Simulation summary

formula & space group & case & method & remark & result \\
\hline
TaPt3 & P21/m & r2SCAN structure, axes a < b < c & r2SCAN + Boltzmann transport with a constant relaxation time & this method missed its lab check on Hall coefficients for a constant mean free path; a component's sign depends on the scattering that is assumed; so anisotropic that a polycrystal's value can lie far from the mean & direction-averaged initial slope dρ_H/dB of the ordinary Hall resistivity at 295 K (negative if electron-like) -0.311 ×10⁻¹⁰ m³/C \\
LaPdSb$_2$ & P4/nmm, no. 129 & DFT-r2SCAN optimised crystal structure & r2SCAN+SOC + Boltzmann transport with a constant relaxation time & the same calculation in r2SCAN missed its lab check on Hall coefficients for a constant mean free path; without dispersion, so weakly bound layers or chains may lie too far apart; the mean Hall coefficient's sign depends on the scattering that is assumed; so anisotropic that a polycrystal's value can lie far from the mean & normal Hall coefficient at 295 K (low field along a, negative for n-type conduction) -4.52 ×10⁻¹⁰ m³/C; R$_H$ (ordinary, B → 0, B ∥ c, T = 295 K, negative if electron-like) -0.871 ×10⁻¹⁰ m³/C; direction-averaged initial slope dρ_H/dB of the ordinary Hall resistivity at 295 K (negative if electron-like) -3.31 ×10⁻¹⁰ m³/C \\
Sc3OsC4 & C2/m & r2SCAN structure, axes b < c < a & r2SCAN+SOC + Boltzmann transport with a constant mean free path & the same calculation in r2SCAN missed its lab check; may not be converged; so anisotropic that a polycrystal's value can lie far from the mean & direction-averaged initial slope dρ_H/dB of the ordinary Hall resistivity at 295 K (negative if electron-like) 9.29 ×10⁻¹⁰ m³/C \\
CrB-type niobium monoboride & - & r2SCAN-relaxed structure, c < a < b & HSE06 + Boltzmann transport with a constant relaxation time & the same calculation in r2SCAN missed its lab check on Hall coefficients for a constant mean free path & normal Hall coefficient at 295 K (low field along a, negative for n-type conduction) -5.07 ×10⁻¹⁰ m³/C; ordinary R$_H$ (B ∥ b, B → 0, 295 K) -4.20 ×10⁻¹⁰ m³/C; R$_H$ (ordinary, B → 0, B ∥ c, T = 295 K, negative if electron-like) -9.00 ×10⁻¹⁰ m³/C; direction-averaged initial slope dρ_H/dB of the ordinary Hall resistivity at 295 K (negative if electron-like) -6.09 ×10⁻¹⁰ m³/C \\
Ta$_3$Al$_2$C & P4$_1$32, no. 213 & DFT-r2SCAN optimised crystal structure & PBEsol + Boltzmann transport with a constant relaxation time & the same calculation in r2SCAN missed its lab check on Hall coefficients for a constant mean free path & ordinary R$_H$ at 295 K (low-field limit, negative if electron-like) -8.33 ×10⁻¹⁰ m³/C \\
CoAs2 & Pnnm & r2SCAN structure, axes c < a < b & r2SCAN+SOC + Boltzmann transport with a constant relaxation time & the same calculation in r2SCAN missed its lab check on Hall coefficients for a constant mean free path; a component's sign depends on the scattering that is assumed; so anisotropic that a polycrystal's value can lie far from the mean & normal Hall coefficient at 295 K (low field along a, negative for n-type conduction) -1.92 ×10⁻¹⁰ m³/C; ordinary R$_H$ (B ∥ b, B → 0, 295 K) -1.93 ×10⁻¹⁰ m³/C; R$_H$ (ordinary, B → 0, B ∥ c, T = 295 K, negative if electron-like) -4.30 ×10⁻¹⁰ m³/C; direction-averaged initial slope dρ_H/dB of the ordinary Hall resistivity at 295 K (negative if electron-like) -2.72 ×10⁻¹⁰ m³/C \\
RhPb$_2$ & I4/mcm, no. 140 & DFT-r2SCAN optimised crystal structure & r2SCAN + Boltzmann transport with a constant relaxation time & this method missed its lab check on Hall coefficients for a constant mean free path; the mean Hall coefficient's sign depends on the scattering that is assumed & normal Hall coefficient at 295 K (low field along a, negative for n-type conduction) 3.03 ×10⁻¹⁰ m³/C; R$_H$ (ordinary, B → 0, B ∥ c, T = 295 K, negative if electron-like) -1.23 ×10⁻¹⁰ m³/C; direction-averaged initial slope dρ_H/dB of the ordinary Hall resistivity at 295 K (negative if electron-like) 1.61 ×10⁻¹⁰ m³/C \\
KAu3Sn3 & Pmmn & r2SCAN structure, axes a < b < c & r2SCAN+SOC + Boltzmann transport with a constant mean free path & the same calculation in r2SCAN missed its lab check & normal Hall coefficient at 295 K (low field along a, negative for n-type conduction) 0.876 ×10⁻¹⁰ m³/C; ordinary R$_H$ (B ∥ b, B → 0, 295 K) -2.07 ×10⁻¹⁰ m³/C; R$_H$ (ordinary, B → 0, B ∥ c, T = 295 K, negative if electron-like) -1.22 ×10⁻¹⁰ m³/C; direction-averaged initial slope dρ_H/dB of the ordinary Hall resistivity at 295 K (negative if electron-like) -0.805 ×10⁻¹⁰ m³/C \\
FeB-type titanium monosilicide & - & cell edges ordered b < c < a & r2SCAN + Boltzmann transport with electron-phonon scattering & this method missed its lab check on Hall coefficients for a constant mean free path & normal Hall coefficient at 295 K (low field along a, negative for n-type conduction) -12.4 ×10⁻¹⁰ m³/C; ordinary R$_H$ (B ∥ b, B → 0, 295 K) -27.3 ×10⁻¹⁰ m³/C; R$_H$ (ordinary, B → 0, B ∥ c, T = 295 K, negative if electron-like) -0.573 ×10⁻¹⁰ m³/C; direction-averaged initial slope dρ_H/dB of the ordinary Hall resistivity at 295 K (negative if electron-like) -13.4 ×10⁻¹⁰ m³/C; phonon-limited Hall mobility at 295 K from direction-averaged transport coefficients 66 cm²/Vs \\
Zr$_2$Ni$_2$Sn & P4/mbm, no. 127 & DFT-r2SCAN optimised crystal structure & LAK + Boltzmann transport with a constant relaxation time & the same calculation in r2SCAN missed its lab check on Hall coefficients for a constant mean free path; the mean Hall coefficient's sign depends on the scattering that is assumed; so anisotropic that a polycrystal's value can lie far from the mean & normal Hall coefficient at 295 K (low field along a, negative for n-type conduction) 1.25 ×10⁻¹⁰ m³/C; R$_H$ (ordinary, B → 0, B ∥ c, T = 295 K, negative if electron-like) -3.59 ×10⁻¹⁰ m³/C; direction-averaged initial slope dρ_H/dB of the ordinary Hall resistivity at 295 K (negative if electron-like) -0.366 ×10⁻¹⁰ m³/C \\
Heusler Ni$_2$NbSn & - & DFT-r2SCAN optimised crystal structure & HSE06 + Boltzmann transport with a constant relaxation time & the same calculation in r2SCAN missed its lab check on Hall coefficients for a constant mean free path; the lattice has imaginary phonons at 295 K in one or more functionals & ordinary R$_H$ at 295 K (low-field limit, negative if electron-like) -2.48 ×10⁻¹⁰ m³/C \\
SrCuP & P6$_3$/mmc, no. 194 & DFT-r2SCAN optimised crystal structure & r2SCAN + Boltzmann transport with a constant mean free path & this method missed its lab check; its Fermi surface is small, so slight doping could change this greatly; it has a gap, or nearly one, in some functional, so may be no metal; the mean Hall coefficient's sign depends on the scattering that is assumed; the bands' parts of the mean Hall coefficient nearly cancel, so unequal scattering could change even its sign; so anisotropic that a polycrystal's value can lie far from the mean & normal Hall coefficient at 295 K (low field along a, negative for n-type conduction) -70.7 ×10⁻¹⁰ m³/C; R$_H$ (ordinary, B → 0, B ∥ c, T = 295 K, negative if electron-like) 114 ×10⁻¹⁰ m³/C; direction-averaged initial slope dρ_H/dB of the ordinary Hall resistivity at 295 K (negative if electron-like) -9.31 ×10⁻¹⁰ m³/C \\
C14 Laves phase CaCd$_2$ & - & DFT-r2SCAN optimised crystal structure & HSE06 + Boltzmann transport with a constant relaxation time & the same calculation in r2SCAN missed its lab check on Hall coefficients for a constant mean free path & normal Hall coefficient at 295 K (low field along a, negative for n-type conduction) 10.2 ×10⁻¹⁰ m³/C; R$_H$ (ordinary, B → 0, B ∥ c, T = 295 K, negative if electron-like) 3.09 ×10⁻¹⁰ m³/C; direction-averaged initial slope dρ_H/dB of the ordinary Hall resistivity at 295 K (negative if electron-like) 7.80 ×10⁻¹⁰ m³/C \\
LaNiSb & P6$_3$/mmc, no. 194 & DFT-r2SCAN optimised crystal structure & r2SCAN+SOC + Boltzmann transport with a constant relaxation time & the same calculation in r2SCAN missed its lab check on Hall coefficients for a constant mean free path; the mean Hall coefficient's sign depends on the scattering that is assumed; so anisotropic that a polycrystal's value can lie far from the mean & normal Hall coefficient at 295 K (low field along a, negative for n-type conduction) 8.95 ×10⁻¹⁰ m³/C; R$_H$ (ordinary, B → 0, B ∥ c, T = 295 K, negative if electron-like) 17.5 ×10⁻¹⁰ m³/C; direction-averaged initial slope dρ_H/dB of the ordinary Hall resistivity at 295 K (negative if electron-like) 11.8 ×10⁻¹⁰ m³/C \\
Sr$_2$Pb$_3$ & P4/mbm, no. 127 & DFT-r2SCAN optimised crystal structure & LAK + Boltzmann transport with a constant mean free path & the same calculation in r2SCAN missed its lab check & normal Hall coefficient at 295 K (low field along a, negative for n-type conduction) 1.34 ×10⁻¹⁰ m³/C; R$_H$ (ordinary, B → 0, B ∥ c, T = 295 K, negative if electron-like) 10.3 ×10⁻¹⁰ m³/C; direction-averaged initial slope dρ_H/dB of the ordinary Hall resistivity at 295 K (negative if electron-like) 4.33 ×10⁻¹⁰ m³/C \\
gamma-TiH & P42/mmc & r2SCAN structure & r2SCAN + Boltzmann transport with a constant mean free path & this method missed its lab check; the lattice has imaginary phonons at 295 K in one or more functionals; a component's sign depends on the scattering that is assumed; the bands' parts of the mean Hall coefficient nearly cancel, so unequal scattering could change even its sign; so anisotropic that a polycrystal's value can lie far from the mean & normal Hall coefficient at 295 K (low field along a, negative for n-type conduction) 0.064 ×10⁻¹⁰ m³/C; R$_H$ (ordinary, B → 0, B ∥ c, T = 295 K, negative if electron-like) 0.377 ×10⁻¹⁰ m³/C; direction-averaged initial slope dρ_H/dB of the ordinary Hall resistivity at 295 K (negative if electron-like) 0.168 ×10⁻¹⁰ m³/C \\
LaPdP & P6$_3$/mmc, no. 194 & DFT-r2SCAN optimised crystal structure & PBEsol + Boltzmann transport with a constant mean free path & the same calculation in r2SCAN missed its lab check; the mean Hall coefficient's sign depends on the scattering that is assumed; so anisotropic that a polycrystal's value can lie far from the mean & normal Hall coefficient at 295 K (low field along a, negative for n-type conduction) -11.0 ×10⁻¹⁰ m³/C; R$_H$ (ordinary, B → 0, B ∥ c, T = 295 K, negative if electron-like) -2.16 ×10⁻¹⁰ m³/C; direction-averaged initial slope dρ_H/dB of the ordinary Hall resistivity at 295 K (negative if electron-like) -8.04 ×10⁻¹⁰ m³/C \\
CaSn & Cmcm, no. 63 & r2SCAN-relaxed structure, c < a < b & LAK + Boltzmann transport with a constant mean free path & the same calculation in r2SCAN missed its lab check; a component's sign depends on the scattering that is assumed & normal Hall coefficient at 295 K (low field along a, negative for n-type conduction) -19.7 ×10⁻¹⁰ m³/C; ordinary R$_H$ (B ∥ b, B → 0, 295 K) -0.043 ×10⁻¹⁰ m³/C; R$_H$ (ordinary, B → 0, B ∥ c, T = 295 K, negative if electron-like) -3.93 ×10⁻¹⁰ m³/C; direction-averaged initial slope dρ_H/dB of the ordinary Hall resistivity at 295 K (negative if electron-like) -7.88 ×10⁻¹⁰ m³/C \\
CaIrSi$_3$ & I4mm, no. 107 & DFT-r2SCAN optimised crystal structure & HSE06 + Boltzmann transport with a constant relaxation time & the same calculation in r2SCAN missed its lab check on Hall coefficients for a constant mean free path & normal Hall coefficient at 295 K (low field along a, negative for n-type conduction) 3.35 ×10⁻¹⁰ m³/C; R$_H$ (ordinary, B → 0, B ∥ c, T = 295 K, negative if electron-like) 0.145 ×10⁻¹⁰ m³/C; direction-averaged initial slope dρ_H/dB of the ordinary Hall resistivity at 295 K (negative if electron-like) 2.28 ×10⁻¹⁰ m³/C \\
BaPdSi$_3$ & I4mm, no. 107 & DFT-r2SCAN optimised crystal structure & HSE06 + Boltzmann transport with a constant mean free path & the same calculation in r2SCAN missed its lab check & normal Hall coefficient at 295 K (low field along a, negative for n-type conduction) 0.074 ×10⁻¹⁰ m³/C; R$_H$ (ordinary, B → 0, B ∥ c, T = 295 K, negative if electron-like) 1.00 ×10⁻¹⁰ m³/C; direction-averaged initial slope dρ_H/dB of the ordinary Hall resistivity at 295 K (negative if electron-like) 0.384 ×10⁻¹⁰ m³/C \\
SrZn$_{11}$ & I4$_1$/amd, no. 141 & DFT-r2SCAN optimised crystal structure & r2SCAN+SOC + Boltzmann transport with a constant relaxation time & the same calculation in r2SCAN missed its lab check on Hall coefficients for a constant mean free path; the mean Hall coefficient's sign depends on the scattering that is assumed & normal Hall coefficient at 295 K (low field along a, negative for n-type conduction) -1.47 ×10⁻¹⁰ m³/C; R$_H$ (ordinary, B → 0, B ∥ c, T = 295 K, negative if electron-like) -0.757 ×10⁻¹⁰ m³/C; direction-averaged initial slope dρ_H/dB of the ordinary Hall resistivity at 295 K (negative if electron-like) -1.23 ×10⁻¹⁰ m³/C \\
L12 Pt3Sn & Pm-3m & r2SCAN structure & PBEsol + Boltzmann transport with a constant mean free path & the same calculation in r2SCAN missed its lab check; the lattice has imaginary phonons at 295 K in one or more functionals; the mean Hall coefficient's sign depends on the scattering that is assumed & ordinary R$_H$ at 295 K (low-field limit, negative if electron-like) 2.78 ×10⁻¹⁰ m³/C \\
fcc metallic lead & - & DFT-r2SCAN optimised crystal structure & r2SCAN+SOC + Boltzmann transport with a constant mean free path & the same calculation in r2SCAN missed its lab check; the mean Hall coefficient's sign depends on the scattering that is assumed & ordinary R$_H$ at 295 K (low-field limit, negative if electron-like) -0.399 ×10⁻¹⁰ m³/C \\
Ta$_3$B$_2$ & P4/mbm, no. 127 & DFT-r2SCAN optimised crystal structure & r2SCAN + Boltzmann transport with a constant mean free path & this method missed its lab check & normal Hall coefficient at 295 K (low field along a, negative for n-type conduction) 2.83 ×10⁻¹⁰ m³/C; R$_H$ (ordinary, B → 0, B ∥ c, T = 295 K, negative if electron-like) 2.84 ×10⁻¹⁰ m³/C; direction-averaged initial slope dρ_H/dB of the ordinary Hall resistivity at 295 K (negative if electron-like) 2.83 ×10⁻¹⁰ m³/C \\
BaIr$_2$In$_9$ & P6/mmm, no. 191 & DFT-r2SCAN optimised crystal structure & r2SCAN + Boltzmann transport with a constant relaxation time & this method missed its lab check on Hall coefficients for a constant mean free path & normal Hall coefficient at 295 K (low field along a, negative for n-type conduction) 13.6 ×10⁻¹⁰ m³/C; R$_H$ (ordinary, B → 0, B ∥ c, T = 295 K, negative if electron-like) 21.0 ×10⁻¹⁰ m³/C; direction-averaged initial slope dρ_H/dB of the ordinary Hall resistivity at 295 K (negative if electron-like) 16.1 ×10⁻¹⁰ m³/C \\
tetragonal titanium beryllide & - & DFT-r2SCAN optimised crystal structure & HSE06 + Boltzmann transport with a constant relaxation time & the same calculation in r2SCAN missed its lab check on Hall coefficients for a constant mean free path; so anisotropic that a polycrystal's value can lie far from the mean & normal Hall coefficient at 295 K (low field along a, negative for n-type conduction) 1.96 ×10⁻¹⁰ m³/C; R$_H$ (ordinary, B → 0, B ∥ c, T = 295 K, negative if electron-like) 6.12 ×10⁻¹⁰ m³/C; direction-averaged initial slope dρ_H/dB of the ordinary Hall resistivity at 295 K (negative if electron-like) 3.35 ×10⁻¹⁰ m³/C \\
divanadium hydride (V$_2$H) & C2/m, no. 12 & r2SCAN-optimized geometry with lattice parameters b < a < c & r2SCAN + Boltzmann transport with a constant relaxation time & this method missed its lab check on Hall coefficients for a constant mean free path; the lattice has imaginary phonons at 295 K in one or more functionals & direction-averaged initial slope dρ_H/dB of the ordinary Hall resistivity at 295 K (negative if electron-like) 1.50 ×10⁻¹⁰ m³/C \\
B2 HfRu & Pm$\bar{3}$m, no. 221 & DFT-r2SCAN optimised crystal structure & PBEsol + Boltzmann transport with a constant mean free path & the same calculation in r2SCAN missed its lab check & ordinary R$_H$ at 295 K (low-field limit, negative if electron-like) 2.25 ×10⁻¹⁰ m³/C \\
MoTe2 & P21/m & r2SCAN structure, axes b < a < c & LAK + Boltzmann transport with a constant mean free path & the same calculation in r2SCAN missed its lab check; without dispersion, so weakly bound layers or chains may lie too far apart; its Fermi surface is small, so slight doping could change this greatly; so anisotropic that a polycrystal's value can lie far from the mean & direction-averaged initial slope dρ_H/dB of the ordinary Hall resistivity at 295 K (negative if electron-like) -70.2 ×10⁻¹⁰ m³/C \\
BaRh$_2$B$_2$ & I4/mmm, no. 139 & DFT-r2SCAN optimised crystal structure & HSE06 + Boltzmann transport with a constant mean free path & the same calculation in r2SCAN missed its lab check; the mean Hall coefficient's sign depends on the scattering that is assumed & normal Hall coefficient at 295 K (low field along a, negative for n-type conduction) -6.78 ×10⁻¹⁰ m³/C; R$_H$ (ordinary, B → 0, B ∥ c, T = 295 K, negative if electron-like) 22.0 ×10⁻¹⁰ m³/C; direction-averaged initial slope dρ_H/dB of the ordinary Hall resistivity at 295 K (negative if electron-like) 2.83 ×10⁻¹⁰ m³/C \\
Mo3S4 & R-3 & r2SCAN structure & r2SCAN + Boltzmann transport with a constant mean free path & this method missed its lab check; the mean Hall coefficient's sign depends on the scattering that is assumed; the bands' parts of the mean Hall coefficient nearly cancel, so unequal scattering could change even its sign & normal Hall coefficient at 295 K (low field along a, negative for n-type conduction) -2.84 ×10⁻¹⁰ m³/C; R$_H$ (ordinary, B → 0, B ∥ c, T = 295 K, negative if electron-like) 2.16 ×10⁻¹⁰ m³/C; direction-averaged initial slope dρ_H/dB of the ordinary Hall resistivity at 295 K (negative if electron-like) -1.17 ×10⁻¹⁰ m³/C \\
Ba$_2$Pd$_5$Ge$_4$ & Cmce, no. 64 & r2SCAN-relaxed structure, c < a < b & LAK + Boltzmann transport with a constant mean free path & the same calculation in r2SCAN missed its lab check; so anisotropic that a polycrystal's value can lie far from the mean & normal Hall coefficient at 295 K (low field along a, negative for n-type conduction) -1.09 ×10⁻¹⁰ m³/C; ordinary R$_H$ (B ∥ b, B → 0, 295 K) 4.69 ×10⁻¹⁰ m³/C; R$_H$ (ordinary, B → 0, B ∥ c, T = 295 K, negative if electron-like) 2.62 ×10⁻¹⁰ m³/C; direction-averaged initial slope dρ_H/dB of the ordinary Hall resistivity at 295 K (negative if electron-like) 2.07 ×10⁻¹⁰ m³/C \\